Cd4 Pb2 S1 Se5 (P3m1, #156) by PBEsol → cell volume per atom 30.2 A^3/atom
CSe2 (P42/mnm), at 1.5 GPa by HSE06+D3 → unit-cell parameter a 5.281 Å, unit-cell parameter c 5.942 Å, ρ 3.406 g/cm^3, average nearest-neighbour interatomic distance 1.682 Å, minimum first-shell coordination distance d_min of Se 1.682 Å, distance from Se to its farthest first-shell neighbor 1.682 Å
Mo3 S2 Te4 (P3m1, #156) by HSE06+D3(BJ) → cell volume per atom 21.2 A^3/atom
Cd1 O2 Zn1 (P3m1, #156), -1% uniaxial deformation along [1-100] by PBEsol+D3 → computed electronic band gap 0.00 eV
Al2 Ga2 N1 P3 (P3m1, #156) by B3PW91 → computed electronic band gap 1.35 eV
Al1 Pd5 (Pmmn, #59) by PBEsol → Debye characteristic temperature from elastic data 301.2 K
vanadium carbide (VC) (P63/mmc, #194), initially NiAs-type by HSE06 → DOS near E_F (about ±0.2 eV) 0.376 states/eV per atom, average v_F 5.812 10⁵ m/s
Ge5 Si5 Sn4 (R3m, #160), (0001) in-plane biaxial strain of -1% by PBEsol → strain-induced change in total energy 2.486 meV per atom, direction-averaged in-plane stress σ_ip (positive for tension) -1.535 GPa
Cu1 Hf1 In1 Pt1 (F-43m, #216) by SevenNet-0 (machine-learned potential) → lowest ω_opt(Γ) (< 0 if imaginary) 63.95 cm-1
Ga3Al2P2Sb3 (I-4m2), on the lattice of Ga3Al2As2Sb3 by PBEsol → bulk modulus B_0 50 GPa
Hg2 S6 Sn1 Zn3 (C2, #5) by PBEsol → mean distance d_avg of the 6 nearest atoms from the S site 2.649 Å
Pd5S5O3 (Cm), on the lattice of Ni5S5O3 by MS1 → computed electronic band gap 0.00 eV
Cd3 Se4 Te1 Zn2 (Imm2, #44) by PBEsol → formation energy per atom -0.54 eV atom⁻¹
TiS2, sheet, on the lattice of HfS2 by r2SCAN → conduction band minimum below the vacuum level 5.77 eV
C14H22CuN4 (P-1, #2), at a pressure of 0.5 GPa by rVV10 (remark: doubtful: the cell isn't fully relaxed; without LO-TO splitting) → maximum zone-center phonon frequency (no LO-TO splitting) 3408 cm-1
Cu5 Ni1 Ru2 (P3m1, #156) by PBEsol → cell volume per atom 12.0 A^3/atom
Fe1 Ir3 Ta2 (Cmmm, #65) by PET-OMat-S (machine-learned potential) (remark: without LO-TO splitting) → maximum zone-center phonon frequency (no LO-TO splitting) 218 cm-1
Ag2 Ga3 Sn1 Zr2 (Fmmm, #69) by HSE06 → formation energy per atom -0.40 eV atom⁻¹
Al1 Ga1 S2 Se1 (Cmc21, #36), (010) in-plane biaxial strain of -0.8% by PBEsol+D3(BJ) (remark: doubtful) → CBM effective mass 0.40 m_0
N6 S2 Te1 Zr6 (P-31m, #162) by HSE06 → computed direct gap E_g,dir 1.124 eV, Voigt–Reuss–Hill shear modulus 83.49 GPa, Young's modulus (Voigt–Reuss–Hill average) 213.6 GPa, c11 273.8 GPa, c12 130.5 GPa, c13 94.82 GPa
Cr3 Re4 (I4/mmm, #139) by r2SCAN → DOS near E_F (about ±0.2 eV) 0.949 states/eV per atom
MgPbZn2Te4 (Amm2), on the lattice of MgCdZn2Te4 by ωB97X → computed direct gap E_g,dir 5.367 eV
SiS2-type beryllium iodide by r²SCAN+D3(BJ) (remark: doubtful) → directionally averaged hole effective mass (harmonic mean) 1.964 m_0
As1 Bi2 Se2 (C2/m, #12), at a pressure of 4 GPa by r²SCAN+D3(BJ) → unit-cell parameter a 10.82 Å, b-axis lattice constant 4.075 Å, unit-cell parameter c 12.54 Å, ρ 8.502 g/cm^3, average nearest-neighbour interatomic distance 2.649 Å, minimum first-shell coordination distance d_min of Bi 2.663 Å